HSE06 with spin-orbit coupling where it matters, averaged at 300 K run on triclinic lead zirconium titanium oxide Pb4Zr3TiO12 (P1), carriers: holes finished: direction-averaged hole mass from HSE06 = 0.81 m_0